First-principles data

PBEsol predicts that Y2Mn4SnSi3 in Amm2 has a mixing enthalpy with respect to I4/mmm YMn2Si2 and I4/mmm YMn2Sn2 of 27.02 meV atom⁻¹, a Voigt-Reuss-Hill Poisson ratio ν_VRH of 0.298, an aggregate compressional wave velocity V_P of 5.782 km/s, a transverse wave speed c_T in a polycrystalline solid of 3.099 km/s and a Debye temperature derived from elastic moduli of 406.7 K.